Computed values

formula, case, theory, remark, result
α-cristobalite SiO2(101) surface with 4.9 single silanols/nm², "etch step (*O)3TiF + H2O(g) → (*O)2TiF(OH)···*OH (H2O adding across the Ti-O back bond; Ti in place of the reacting Si atom), simulation cell of 1.63 nm²", RPBE//r²SCAN+rVV10, r2SCAN+rVV10 missed its lab check on barriers, activation barrier (from the adsorbed state) 0.58 eV; transition-state energy (relative to the separated reactants) 0.56 eV; reverse barrier 0.14 eV
"hydroxylated (-111) surface of monoclinic ZrO2, with 4.5 bridging OH groups per nm²", "reaction C6H6N* + H2O → aniline + OH* at a full inhibitor layer of aniline (bound by aniline + OH* → C6H6N* + H2O; 2.3 per nm²), A = 1.33 nm² per cell", ωB97M-V//r²SCAN+rVV10, r2SCAN+rVV10 missed its lab check on layers' densities and losses, activation barrier (from the adsorbed state) 0.34 eV; transition-state energy (relative to the separated reactants) -0.63 eV; reaction energy (from the separated reactants to the adsorbed products) -1.19 eV; reaction energy (from the separated reactants to the separated products) 0.19 eV; desorption energy of the gaseous product 1.38 eV